Compound; Symmetry; Method; Result
CdHg2Zn2Se5; I-4m2; DFT (PBEsol); "elastic constant C44 26.04 GPa; polycrystalline Poisson's ratio ν (Hill average) 0.351; speed of sound (longitudinal, polycrystalline) 3.494 km s⁻¹; isotropic aggregate VS 1.672 km s⁻¹; Debye temperature from elastic wave velocities 189.1 K"
FeIr4; R-3m; SevenNet-l3i5 (machine-learned potential); "elastic constant C44 77.62 GPa; polycrystalline Poisson's ratio ν (Hill average) 0.332; speed of sound (longitudinal, polycrystalline) 4.523 km s⁻¹; isotropic aggregate VS 2.270 km s⁻¹; Debye temperature from elastic wave velocities 315.8 K"
LaCu2Si3; P6/mmm; MACE-MPA-0 (machine-learned potential); "elastic constant C44 35.18 GPa; polycrystalline Poisson's ratio ν (Hill average) 0.358; speed of sound (longitudinal, polycrystalline) 4.808 km s⁻¹; isotropic aggregate VS 2.263 km s⁻¹; Debye temperature from elastic wave velocities 296.3 K"
Ca3PdAg2; P4/mmm; DFT (PBEsol); "elastic constant C44 25.93 GPa; Drude plasma energy ħω_p averaged over directions 5.425 eV; unscreened plasma energy in the basal plane 5.496 eV; Drude plasma energy ħω_p along the c axis 5.279 eV; bulk resistivity × MFP, directional mean 12.63 10⁻¹⁶ Ω m²; basal-plane ρλ 12.17 10⁻¹⁶ Ω m²"
BaSnWO6; P312; CHGNet 0.3.0+D3(BJ) (machine-learned potential); "elastic constant C44 26.69 GPa; polycrystalline Poisson's ratio ν (Hill average) 0.344; speed of sound (longitudinal, polycrystalline) 4.131 km s⁻¹; isotropic aggregate VS 2.013 km s⁻¹; Debye temperature from elastic wave velocities 267.5 K"
K2NaBi; P6_3/mmc; MACE-MPA-0 (machine-learned potential); "elastic constant C44 6.62 GPa; polycrystalline Poisson's ratio ν (Hill average) 0.256; speed of sound (longitudinal, polycrystalline) 2.796 km s⁻¹; isotropic aggregate VS 1.602 km s⁻¹; Debye temperature from elastic wave velocities 153.8 K"
Ga3Al2BN6; P3m1; PET-OMat-S (machine-learned potential); "elastic constant C44 92.74 GPa; polycrystalline Poisson's ratio ν (Hill average) 0.400; HV (empirical estimate) 6.129 GPa; speed of sound (longitudinal, polycrystalline) 7.170 km s⁻¹; isotropic aggregate VS 2.924 km s⁻¹; Debye temperature from elastic wave velocities 451.0 K"
Lu4Ir2AgAuC2; I4/mmm; MACE-MPA-0 (machine-learned potential); "elastic constant C44 36.33 GPa; polycrystalline Poisson's ratio ν (Hill average) 0.344; speed of sound (longitudinal, polycrystalline) 3.922 km s⁻¹; isotropic aggregate VS 1.910 km s⁻¹; Debye temperature from elastic wave velocities 242.7 K"
RhCo7; Fm-3m; DFT (PBEsol); "elastic constant C44 163.9 GPa; max. atomic spin moment ms 1.823 Bohr magnetons; polycrystalline Poisson's ratio ν (Hill average) 0.288; speed of sound (longitudinal, polycrystalline) 6.328 km s⁻¹; isotropic aggregate VS 3.455 km s⁻¹; Debye temperature from elastic wave velocities 516.7 K"
Ti4Ni4In2SbAs; I-4; PET-OMat-S+D3(BJ) (machine-learned potential); "elastic constant C44 68.14 GPa; polycrystalline Poisson's ratio ν (Hill average) 0.276; speed of sound (longitudinal, polycrystalline) 5.618 km s⁻¹; isotropic aggregate VS 3.127 km s⁻¹; Debye temperature from elastic wave velocities 409.2 K"
MgHgSi2P4; I-4; PET-OMAD-S (machine-learned potential); "elastic constant C44 46.09 GPa; polycrystalline Poisson's ratio ν (Hill average) 0.310; speed of sound (longitudinal, polycrystalline) 5.562 km s⁻¹; isotropic aggregate VS 2.919 km s⁻¹; Debye temperature from elastic wave velocities 353.6 K"
Ti7NbC4; R3m; MACE-MPA-0 (machine-learned potential); "elastic constant C44 49.08 GPa; polycrystalline Poisson's ratio ν (Hill average) 0.327; speed of sound (longitudinal, polycrystalline) 6.732 km s⁻¹; isotropic aggregate VS 3.416 km s⁻¹; Debye temperature from elastic wave velocities 479.5 K"
LaRh2In2B; P4/mmm; PET-OMat-S (machine-learned potential); "elastic constant C44 51.73 GPa; polycrystalline Poisson's ratio ν (Hill average) 0.311; speed of sound (longitudinal, polycrystalline) 4.437 km s⁻¹; isotropic aggregate VS 2.325 km s⁻¹; Debye temperature from elastic wave velocities 289.1 K"
Cd5SeTe4; I-4m2; Stillinger-Weber (force field); "elastic constant C44 25.29 GPa; polycrystalline Poisson's ratio ν (Hill average) 0.292; speed of sound (longitudinal, polycrystalline) 3.538 km s⁻¹; isotropic aggregate VS 1.917 km s⁻¹; Debye temperature from elastic wave velocities 199.2 K"
RbLiPdF6; P312; SevenNet-0 (machine-learned potential); "elastic constant C44 11.87 GPa; polycrystalline Poisson's ratio ν (Hill average) 0.313; speed of sound (longitudinal, polycrystalline) 3.399 km s⁻¹; isotropic aggregate VS 1.775 km s⁻¹; Debye temperature from elastic wave velocities 230.5 K"
NaLi4NBr2; R-3m; MACE-MPA-0 (machine-learned potential); "elastic constant C44 24.28 GPa; polycrystalline Poisson's ratio ν (Hill average) 0.222; speed of sound (longitudinal, polycrystalline) 4.960 km s⁻¹; isotropic aggregate VS 2.964 km s⁻¹; Debye temperature from elastic wave velocities 382.3 K"
Co2Cd2Ge; P-3m1; SevenNet-0 (machine-learned potential); "elastic constant C44 30.20 GPa; polycrystalline Poisson's ratio ν (Hill average) 0.386; speed of sound (longitudinal, polycrystalline) 3.715 km s⁻¹; isotropic aggregate VS 1.603 km s⁻¹; Debye temperature from elastic wave velocities 212.2 K"
CdGaAsS; R3m; MACE-MPA-0 (machine-learned potential); "elastic constant C44 20.16 GPa; polycrystalline Poisson's ratio ν (Hill average) 0.330; speed of sound (longitudinal, polycrystalline) 4.163 km s⁻¹; isotropic aggregate VS 2.097 km s⁻¹; Debye temperature from elastic wave velocities 239.0 K"
ZnCd3SeTe3; R3m; SevenNet-0 (machine-learned potential); "elastic constant C44 9.69 GPa; polycrystalline Poisson's ratio ν (Hill average) 0.375; speed of sound (longitudinal, polycrystalline) 2.927 km s⁻¹; isotropic aggregate VS 1.307 km s⁻¹; Debye temperature from elastic wave velocities 136.8 K"
LaPtZn; P-6m2; PET-OMat-S (machine-learned potential); "elastic constant C44 17.42 GPa; polycrystalline Poisson's ratio ν (Hill average) 0.434; speed of sound (longitudinal, polycrystalline) 3.185 km s⁻¹; isotropic aggregate VS 1.090 km s⁻¹; Debye temperature from elastic wave velocities 130.4 K"
Cu3Sc3SiSe8; P-4; PET-OMAD-S (machine-learned potential); "elastic constant C44 14.23 GPa; polycrystalline Poisson's ratio ν (Hill average) 0.406; speed of sound (longitudinal, polycrystalline) 3.710 km s⁻¹; isotropic aggregate VS 1.478 km s⁻¹; Debye temperature from elastic wave velocities 173.2 K"
BaBiSbO6; P312; MACE-MPA-0 (machine-learned potential); "elastic constant C44 25.19 GPa; polycrystalline Poisson's ratio ν (Hill average) 0.308; speed of sound (longitudinal, polycrystalline) 4.337 km s⁻¹; isotropic aggregate VS 2.283 km s⁻¹; Debye temperature from elastic wave velocities 293.0 K"
TaRuAs; F-43m; DFT (PBEsol); "elastic constant C44 83.26 GPa; polycrystalline Poisson's ratio ν (Hill average) 0.349; speed of sound (longitudinal, polycrystalline) 5.148 km s⁻¹; isotropic aggregate VS 2.481 km s⁻¹; Debye temperature from elastic wave velocities 321.7 K"
Bi2CrInO6; R3; SevenNet-l3i5 (machine-learned potential); "elastic constant C44 45.42 GPa; polycrystalline Poisson's ratio ν (Hill average) 0.324; speed of sound (longitudinal, polycrystalline) 4.457 km s⁻¹; isotropic aggregate VS 2.274 km s⁻¹; Debye temperature from elastic wave velocities 317.1 K"
Be2STe; I-42d; PET-OMat-S (machine-learned potential); "elastic constant C44 63.34 GPa; polycrystalline Poisson's ratio ν (Hill average) 0.212; speed of sound (longitudinal, polycrystalline) 5.779 km s⁻¹; isotropic aggregate VS 3.494 km s⁻¹; Debye temperature from elastic wave velocities 437.2 K"
Ti2PtNiGe2; P-4m2; PET-OMat-S (machine-learned potential); "elastic constant C44 81.75 GPa; polycrystalline Poisson's ratio ν (Hill average) 0.292; speed of sound (longitudinal, polycrystalline) 5.321 km s⁻¹; isotropic aggregate VS 2.881 km s⁻¹; Debye temperature from elastic wave velocities 375.4 K"
InTi2Mo; P4/mmm; PET-OMat-S (machine-learned potential); "elastic constant C44 59.96 GPa; polycrystalline Poisson's ratio ν (Hill average) 0.285; speed of sound (longitudinal, polycrystalline) 5.237 km s⁻¹; isotropic aggregate VS 2.873 km s⁻¹; Debye temperature from elastic wave velocities 366.1 K"
ZnPbP2; I-42d; PET-MAD-S 1.6 (machine-learned potential); "elastic constant C44 43.58 GPa; polycrystalline Poisson's ratio ν (Hill average) 0.285; speed of sound (longitudinal, polycrystalline) 4.301 km s⁻¹; isotropic aggregate VS 2.359 km s⁻¹; Debye temperature from elastic wave velocities 271.7 K"
Hf3VAl2C2; P3m1; HSE06 hybrid DFT; "elastic constant C44 117.8 GPa; polycrystalline Poisson's ratio ν (Hill average) 0.199; speed of sound (longitudinal, polycrystalline) 5.635 km s⁻¹; isotropic aggregate VS 3.455 km s⁻¹; Debye temperature from elastic wave velocities 457.2 K"
AgIn2AsSe2; I-4m2; PET-OMat-S (machine-learned potential); "elastic constant C44 23.13 GPa; polycrystalline Poisson's ratio ν (Hill average) 0.329; speed of sound (longitudinal, polycrystalline) 3.548 km s⁻¹; isotropic aggregate VS 1.792 km s⁻¹; Debye temperature from elastic wave velocities 194.1 K"
WAg5; R32; MACE-MPA-0 (machine-learned potential); "elastic constant C44 32.56 GPa; polycrystalline Poisson's ratio ν (Hill average) 0.330; speed of sound (longitudinal, polycrystalline) 3.874 km s⁻¹; isotropic aggregate VS 1.951 km s⁻¹; Debye temperature from elastic wave velocities 251.2 K"
RbMoSeO6; P312; MACE-MPA-0 (machine-learned potential); "elastic constant C44 7.53 GPa; polycrystalline Poisson's ratio ν (Hill average) 0.323; speed of sound (longitudinal, polycrystalline) 3.969 km s⁻¹; isotropic aggregate VS 2.028 km s⁻¹; Debye temperature from elastic wave velocities 263.1 K"